Simulation summary

crystal, system, functional, deformation energy of the substrate [eV], adsorbate distortion energy [eV], interaction energy between the deformed adsorbate and the deformed surface [eV], nonlocal dispersion component of E_ads [eV], adsorption-induced change in zero-point energy [eV], maximum adsorbate vibrational wavenumber (harmonic approximation) [1/cm]
SiCl4 adsorbed on α-cristobalite SiO2(101) with 4.9 Si-H per nm², "coverage 0.61 per nm², intact", r2SCAN+rVV10, 0.00, 0.00, -0.32, -0.23, 0.01, 611